{"formula": "Zn_i near the a-HfO2/a-InGaZn4O7 interface", "case": "0.5 Å into the amorphous HfO2 from interface 2, bonded to 5 O at charge +2", "xc": "r2SCAN", "remark": "one site in one model; shallow levels aren't counted", "stable charge state across the a-InGaZn4O7 band gap [e]": 2}